## SiO2 [C2221, #20]
r2SCAN+SOC results
valence spin splitting: 0.00 meV
conduction spin splitting: 0.00 meV

## HfCoNiSn [F-43m]
DFT (r2SCAN) results
mean Bader basin volume (Hf): 13.4 Å³
mean Bader basin volume (Co): 14.5 Å³
mean Bader basin volume (Ni): 14.4 Å³
mean Bader basin volume (Sn): 18.6 Å³